compound & case & theory & remark & energy relative to the polar Pca21 film [meV per formula unit] \\
\hline
Y-doped m-ZrO2 (P21/c), 12.5 cat% Y, with 3.12% compensating O vacancies & lattice-matched to the polar phase's (001) plane under 0% biaxial strain, own minimum-energy orientation, cation disorder from a single Zr28Y4O62 SQS & HSE06 on r2SCAN+rVV10 geometries & not checked against measurements; a more distorted form of the stress-free polar phase is lower & -44.8 \\